Computed values

Q: What does RPBE + harmonic transition-state theory on rescaled r2SCAN geometries and vibrations give for S interstitial migration in hexagonal TaN (P-62m) (in its stable configuration S displaces N and occupies its site, along [001], where diffusion is fastest, H2S and H2 partial pressures of 1 bar each, dilute limit assumed, compound formation neglected) (remark: not checked against measurements; the small cell strains the interstitial, raising its energy; the small cell strains the saddle, raising its energy; one saddle of the network is mostly a move of host atoms, with an assumed prefactor; a lower path may have been missed)?
A: The log10 of the permeability in atoms/(m s) (100 °C) is -101.5, the log10 of the permeability in atoms/(m s) (400 °C) is -47.8 and the log10 of the permeability in atoms/(m s) (800 °C) is -22.8.

Task: estimate the PBEsol + harmonic transition-state theory on rescaled r2SCAN geometries and vibrations result for N interstitial migration in hexagonal HfB2 (P6/mmm) (direction of highest diffusivity, in the (001) plane, exposed to N2 at 1 bar, treated as a dilute solid solution with no compound precipitation) (remark: not checked against measurements; a lower path may have been missed).
Answer: log10 of the permeability in atoms/(m s) (100 °C) -46.3, log10 of the permeability in atoms/(m s) (400 °C) -17.8 and log10 of the permeability in atoms/(m s) (800 °C) -4.5